tetragonal NSnSr [P4/nmm] by r²SCAN → ΔEf -0.6 eV atom⁻¹
Pb2Cd2S3Te [R3m] by PET-OMat-S (machine-learned potential) → ΔEf -0.4 eV atom⁻¹